{"formula": "YNiSn", "sg": "P-62m", "xc": "HSE", "remark": "doubtful: it includes the strain energy of another functional's geometry", "energy of formation [eV per atom]": -0.76}
{"formula": "ordered Si0.5Ge0.5C", "sg": "Cm", "xc": "SCAN", "remark": "doubtful: it includes the strain energy of another functional's geometry", "energy of formation [eV per atom]": 0.03}
{"formula": "Fe4NiAl5 intermetallic", "sg": "P4/mmm", "xc": "MACE-MPA-0 (machine-learned potential)", "energy of formation [eV per atom]": -0.40}
{"formula": "cesium scandium silver fluoride (Cs2ScAgF6)", "sg": "Fm-3m", "xc": "BEEF-vdW", "energy of formation [eV per atom]": -3.11}
{"formula": "SnGe2", "sg": "I41/amd", "xc": "GGA-PBEsol", "energy of formation [eV per atom]": 0.05}
{"formula": "TaNb4CN4", "sg": "I4mm", "xc": "SevenNet-l3i5 (machine-learned potential)", "energy of formation [eV per atom]": -0.86}
{"formula": "TaTiCo4Al10 intermetallic", "sg": "C2/m", "xc": "GGA-PBEsol", "energy of formation [eV per atom]": -0.17}
{"formula": "Mg8Ag2In intermetallic", "sg": "Imm2", "xc": "HSE", "remark": "doubtful: it includes the strain energy of another functional's geometry", "energy of formation [eV per atom]": -0.10}